First-principles data

Calculations on a neutral O vacancy in TiVO3 (R3c) (40-atom cell, from the pure elements) with optB88-vdW (remark: doubtful: it includes the strain energy of another functional's geometry) yield a defect formation enthalpy ΔH_f of 6.25 eV.

With r²SCAN, we obtain for a neutral Y vacancy defect (next to 5 Se and 1 Zn) in Se3Y4Zn (I4/mmm, No. 139) (pure-element reservoirs, 32-atom supercell) a defect formation enthalpy ΔH_f of 2.18 eV.

Calculations on a neutral B vacancy defect in BMg (R-3m, No. 166) (52-atom host supercell, B-rich regime) with MACE-MPA-0 (machine-learned potential) yield a defect formation enthalpy ΔH_f of 1.66 eV.

Calculations on a neutral Mg vacancy (next to 8 Ca and 6 Mg) in Ca3Mg2Al (P2/m) (48-atom cell, from the pure elements) with HSE06 (remark: doubtful: it includes the strain energy of another functional's geometry) yield a defect formation enthalpy ΔH_f of 0.77 eV.

Calculations on a neutral Ni-on-Al antisite (12-fold site) in TiNiAl2 (P3m1) (36-atom cell, from the pure elements) with r2SCAN+rVV10 yield a defect formation enthalpy ΔH_f of -0.69 eV.

With r²SCAN, we obtain for a neutral Pd antisite on the Ti site (site 3 of 3) in Pd3Ti5 (P4/mmm, No. 123) (32-atom host supercell, Ti-rich regime) a defect formation enthalpy ΔH_f of 1.52 eV.

With rMS-RPBEl, we obtain for a neutral W vacancy defect (next to 4 Mo and 4 W) in Mo2W5 (R-3m, No. 166) (28-atom host supercell, W-rich regime) (remark: doubtful: it includes the strain energy of another functional's geometry) a defect formation enthalpy ΔH_f of 3.52 eV.

With r²SCAN, we obtain for a neutral P vacancy defect in AlBaO8P2 (P-3m1, No. 164) (pure-element reservoirs, 36-atom supercell) a defect formation enthalpy ΔH_f of 14.75 eV.

With r2SCAN+D3(BJ), we obtain for a neutral O vacancy in LaZrNO2 (Pnma) (40-atom cell, from the pure elements) a defect formation enthalpy ΔH_f of 6.86 eV.

With HSE06, we obtain for a neutral C vacancy defect (next to 3 Ti and 3 W) in C5Ta2Ti2W (R3m, No. 160) (pure-element reservoirs, 40-atom supercell) (remark: doubtful: it includes the strain energy of another functional's geometry) a defect formation enthalpy ΔH_f of 0.10 eV.

Calculations on a neutral N interstitial in ZrTa2Nb3 (P4/mmm) (24-atom cell, from the pure elements) with optB88-vdW (remark: doubtful: it includes the strain energy of another functional's geometry) yield a defect formation enthalpy ΔH_f of -3.72 eV.

Calculations on a neutral S antisite on the Te site (site 3 of 3) in Pb6STe5 (P-1, No. 2) (pure-element reservoirs, 24-atom supercell) with PBEsol yield a defect formation enthalpy ΔH_f of -0.08 eV.